Computed values

formula & symmetry & theory & ΔE$_{f}$ [eV/atom] & expt. \\
\hline
MoO$_{2}$F$_{2}$·H$_{2}$O & P2$_{1}$/m & DFT (r2SCAN) & -1.92 & - \\
Hf2N2Cl & P-3m1 & r2SCAN+rVV10 & -1.83 & - \\
KCu$_{2}$BeS$_{3}$ & Pmm2 & DFT (r2SCAN) & -0.72 & - \\
TlScOF$_{2}$ & P4/mmm & DFT-PBEsol & -2.85 & - \\
Lu2(CN2)Cl4 & C2/m & r2SCAN+D4 & -1.88 & - \\
RbCO2Cl & C2/m & hybrid DFT (HSE06) & -1.59 & - \\
ZrGe$_{3}$ & Cmcm & r2SCAN+rVV10 & -0.41 & - \\
ScHfI$_{6}$ & R-3 & r2SCAN+rVV10 & -1.19 & - \\
W(PO4)N & Cmc21 & DFT-PBEsol & -1.84 & - \\
Mg$_{2}$PtBe & P6$_{3}$/mmc & DFT (r2SCAN) & -0.53 & - \\
BaAl$_{2}$SeI$_{6}$ & P1 & r2SCAN+rVV10 & -1.17 & - \\
palladium silicide & P-62m & DFT (r2SCAN) & -0.68 & formation enthalpy = -240 kJ/mol, or -0.828 eV/atom (298 K) \\